1. CsIn3Br4 (Cmmm): r²SCAN (remark: doubtful) hole effective mass mh* harmonically averaged over directions 0.369 m₀
2. Zn5S4Se (I-4): mBJ hole effective mass mh* harmonically averaged over directions 0.523 m₀
3. BeZn4Te5 (#119): GGA-PBEsol hole effective mass mh* harmonically averaged over directions 0.223 m₀, Hill-averaged shear modulus GH 26.42 GPa, Young's modulus (Voigt–Reuss–Hill average) 67.84 GPa, C11 92.69 GPa, C12 23.32 GPa
4. Li3Hg2In3Te8 (#81): SCAN+rVV10 hole effective mass mh* harmonically averaged over directions 0.274 m₀
5. K2NaInBr4 (#10): r²SCAN (remark: doubtful) hole effective mass mh* harmonically averaged over directions 1.224 m₀
6. Cs2KBr3 (#164): r²SCAN (remark: doubtful) hole effective mass mh* harmonically averaged over directions 1.757 m₀
7. CsNaLiTaS4 (#82): GGA-PBEsol hole effective mass mh* harmonically averaged over directions 1.416 m₀, Hill-averaged shear modulus GH 9.66 GPa, Young's modulus (Voigt–Reuss–Hill average) 25.61 GPa, highest phonon frequency at q = 0 for the cell used in the calculation 429.9 cm-1, enthalpy of mixing ΔH_mix from the I-42m end members CsNa2TaS4 and CsLi2TaS4 -8.900 meV atom⁻¹, νH 0.326
8. LiHfPtAl (F-43m): DFT-LDA (remark: doubtful) hole effective mass mh* harmonically averaged over directions 0.847 m₀
9. MgAl2Se4 (#111): r²SCAN+D3(BJ) (remark: doubtful) hole effective mass mh* harmonically averaged over directions 0.859 m₀
10. Cu2InAlSe3S (#1): DFT-LDA hole effective mass mh* harmonically averaged over directions 0.288 m₀
11. SrV2PdSe8 (#147): SOGGA11 (remark: doubtful: the gap is so narrow that the bands may be inverted) hole effective mass mh* harmonically averaged over directions 0.818 m₀
12. HgAsOSe (#5): GGA-PBEsol hole effective mass mh* harmonically averaged over directions 0.821 m₀